Simulation summary

* ZrS2, isolated sheet, 180°-twisted bilayer with S directly above non-interfacial S: r²SCAN calculated band gap 1.3 eV
* InAlNAs (Pmm2): PBE calculated band gap 0.0 eV